{"compound": "La2MgAu4Al3", "space_group": "P-4m2", "method": "DFT (r2SCAN)", "real part of the relative permittivity at 633 nm": -5.3, "imaginary part of the dielectric function at 633 nm": 14}